Calculated properties

HSEsol+SOC run on Ti3NbC2 (space group R-3m) finished: mean density of states in a window of roughly ±0.4 eV centred on EF = 0.512 states/eV per atom